Computed values

Compound; Symmetry; System; Functional; Remark; Result
HfO2; Pca21; Ti on Hf's site, charge +1, spin 1/2, about C1 symmetry, nucleus: Ti with 7 O at 1.89 to 2.26 Å, part of the defect, 2.14 Å from the atom with the most spin; DD-PBE0 on HSE06 geometries; "transition-metal guests' couplings missed their lab check; a lower, rearranged state exists; much of the isotropic part may be the PAW potential's error; the electron may be partly the host's own; the orbital term is left out, and may be large"; ⁴⁷Ti Fermi contact term a_iso 3.34 MHz
rutile titanium dioxide; -; Ga-on-Ti substitution neighboring an Al-on-Ti substitution, charge -1, spin 1/2, about C1 symmetry, nucleus: Ti with 6 O at 1.88 to 2.01 Å, 4.52 Å from the atom with the most spin; PBEsol on HSE06 geometries; this charge is never the stable one; "⁴⁷Ti Fermi contact term a_iso 0.01 MHz; A_dip(⁴⁷Ti) (A∥ = A_iso + 2A_dip) -0.14 MHz; e²qQ/h of ⁴⁷Ti -18.7 MHz; atomic spin population (Voronoi partitioning) -0.001 electrons"
4H-silicon carbide; -; Ti-on-Si substitution neighboring a P-on-Si substitution, 4H polytype, charge 0, spin 1/2, on the quasi-cubic site of Si and the quasi-cubic site of Si, about C1 symmetry, nucleus: Ti with 4 C at 2.02 to 2.11 Å, part of the defect and with the most spin; PBEsol on HSE06 geometries; "transition-metal guests' couplings missed their lab check; much of the isotropic part may be the PAW potential's error; the orbital term is left out, and may be large"; ⁴⁷Ti Fermi contact term a_iso 15.0 MHz
aluminum nitride; -; Ti-on-Al substitution neighboring a Hf-on-Al substitution, charge -1, spin 3/2, about C1 symmetry, nucleus: Ti with 4 N at 2.07 to 2.18 Å, part of the defect and with the most spin; hybrid DFT (HSE06); "transition-metal guests' couplings missed their lab check; the ground state is unsure; much of the isotropic part may be the PAW potential's error; the orbital term is left out, and may be large"; ⁴⁷Ti Fermi contact term a_iso 4.44 MHz
tetragonal strontium titanate; -; W-on-Ti substitution, charge +1, spin 1/2, about C1 symmetry, nucleus: Ti with 6 O at 1.88 to 2.03 Å, 3.95 Å from the atom with the most spin; DD-PBE0 on HSE06 geometries; "hardly checked against measurements for such a metal; much of the isotropic part may be the PAW potential's error; some of the distortion may be the host's own; the orbital term is left out, and may be large"; ⁴⁷Ti Fermi contact term a_iso 3.51 MHz
β-Ga2O3; C2/m; Ti on Ga's site, charge 0, spin 1/2, on the Ga site with 6 O at a mean 2.00 Å, about Cs symmetry, nucleus: Ti with 6 O at 1.96 to 2.14 Å, part of the defect and with the most spin; hybrid DFT (HSE06); "transition-metal guests' couplings missed their lab check; much of the isotropic part may be the PAW potential's error; the orbital term is left out, and may be large"; ⁴⁷Ti Fermi contact term a_iso 40.4 MHz
HZO; No. 7; H at an interstitial site neighboring a Ti-on-Hf substitution, polar orthorhombic phase, Hf and Zr in alternate (001) planes, charge -3, spin 1, about C1 symmetry, nucleus: Ti with 7 O at 2.18 to 2.42 Å, part of the defect and with the most spin; PBEsol on HSE06 geometries; "transition-metal guests' couplings missed their lab check; much of the isotropic part may be the PAW potential's error; the orbital term is left out, and may be large"; ⁴⁷Ti Fermi contact term a_iso 28.8 MHz